Sn2As5 (C2/m) | r²SCAN | modulus of rigidity 17 GPa | Young modulus 43 GPa
trigonal Al9ScN10 (P3m1) | r²SCAN | modulus of rigidity 124 GPa | Young modulus 308 GPa
CsGe (C2/c) | r²SCAN+rVV10 | modulus of rigidity 6 GPa | Young modulus 16 GPa
cubic Be4TeSe3 (P-43m) | r²SCAN+rVV10 | modulus of rigidity 53 GPa | Young modulus 128 GPa
NaCuO2 (Pmmn) | r²SCAN+U | modulus of rigidity 43 GPa | Young modulus 108 GPa
tetragonal SnAlAuTe4 (I-4) | r²SCAN | modulus of rigidity 17 GPa | Young modulus 42 GPa
cubic PaS (Fm-3m) | r²SCAN | modulus of rigidity 34 GPa | Young modulus 95 GPa
trigonal Zn2YNaTe4 (P-3m1) | r²SCAN+rVV10 | modulus of rigidity 19 GPa | Young modulus 50 GPa